Calculated properties

With DFT-LDA, we obtain for MgPdO2 (space group R-3m) (remark: doubtful: it includes the strain energy of another functional's geometry) an E_form of -1.45 eV/atom.

Calculations on GaSc3O6 (space group R3) with r2SCAN meta-GGA yield an E_form of -3.39 eV/atom.